Simulation summary

We ran PBE+U on Pb2CoZnSe4 [P4/mmm] (remark: doubtful) and found that its magnetic moment is 0.15 μ_B/atom.
We ran MACE-MPA-0 (machine-learned potential) on Li7TaSe6 [R3] and found that its c<sub>44</sub> is 19.11 GPa, its Poisson's ratio (Voigt–Reuss–Hill average) is 0.311, its aggregate compressional wave velocity V<sub>P</sub> is 3.644 km s⁻¹, its transverse acoustic velocity v<sub>T</sub> in polycrystalline form is 1.908 km s⁻¹ and its elastic-constant Debye temperature T<sub>D</sub> is 231.9 K.